Q: What does r2SCAN give for CaP$_2$SrZn (Cmc2$_1$) (-2% (001) biaxial strain)?
A: The volume is 22.9 Å³ per atom.

Task: estimate the MACE-MPA-0 (machine-learned potential) result for Ga$_2$Ni$_{12}$TaV (I4/mmm).
Answer: elastic constant C44 125.3 GPa, Poisson's ratio (Hill average) 0.291, longitudinal speed of sound in a polycrystal 5.810 km/s, transverse speed of sound in a polycrystal 3.155 km/s and elastic Debye temperature 462.8 K

Q: What does vdW-DF-C09 give for GeHgPb$_2$Te$_4$ (Cmmm) (remark: doubtful: it includes the strain energy of another functional's geometry)?
A: The formation energy is -0.20 eV per atom.

Q: What does PBEsol give for C$_3$PbTi$_4$ (R-3m)?
A: The density of states within about 0.2 eV of the Fermi level is 0.452 states/eV per atom.

Q: What does r2SCAN give for Ti2Pt3 (Cmcm)?
A: The density of states within about 0.2 eV of the Fermi level is 0.578 states/eV per atom.

Task: estimate the HSE06 result for As$_2$Ga$_4$NP (R3m) (at a pressure of 7.5 GPa).
Answer: density of states within about 0.2 eV of the Fermi level 0.030 states/eV per atom

Q: What does TASK give for caesium dichlorobromide (CsBrCl$_2$) (P6$_3$/mmc)?
A: The electron effective mass is 2.75 electron masses.

Q: What does SevenNet-0 (machine-learned potential) give for ClFNa (I4/mmm)?
A: The volume is 18.6 Å³ per atom.

Q: What does DD-r²SCANH give for F$_6$FeK (R-3) (same cell size and shape as KOsF$_6$) (remark: doubtful: the result may have an error that comes from the set-up or the analysis)?
A: The median energy of the optical transitions is 9.716 eV.

Task: estimate the HSE06 result for C$_5$Cl$_3$MnO$_5$Sn (P2$_1$/c) (+2% biaxial strain in (001), no Poisson relaxation) (remark: doubtful).
Answer: hole mass (harmonic mean over directions) 6.565 m_e

Q: What does PBEsol give for N$_3$NbSr$_3$ (Cmcm) (same cell size and shape as Ca$_3$NbN$_3$)?
A: The calculated band gap is 0.46 eV.

Task: estimate the r²SCAN-L result for C$_3$CrTiW (P-6m2) (P-6m2 ordering, 14% unlike pairs).
Answer: density of states within about 0.4 eV of the Fermi level 0.492 states/eV per atom, spin polarisation near the Fermi level 19.20 % and largest spin moment on one atom 0.374 μB

Task: estimate the GW (G₀W₀@PBEsol) result for GaN$_6$Sc$_5$ (C2/m) (+3% biaxial strain in (001), no Poisson relaxation).
Answer: calculated band gap 1.50 eV

Q: What does r2SCAN give for Zr3As4 (I-43d) (-0.8% uniaxial strain along [001])?
A: The density of states within about 0.4 eV of the Fermi level is 0.210 states/eV per atom, the energy relative to the unstrained cell is 0.713 meV/atom and the uniaxial stress, positive in tension is -1.441 GPa.

Q: What does HSE06+D3 give for HfS$_5$TeZr$_2$ (P1) (P1 ordering, 56% unlike pairs)?
A: The density is 4.801 g/cm³, the mean distance to the nearest neighbour is 2.577 Å, the lattice constant a is 6.404 Å, the lattice constant b is 7.323 Å and the lattice constant c is 9.726 Å.

Task: estimate the r²SCAN+rVV10 result for Bi$_2$GeSb$_2$Se$_7$ (P-3m1).
Answer: lowest optical phonon at the zone centre (negative if imaginary) -34.28 cm⁻¹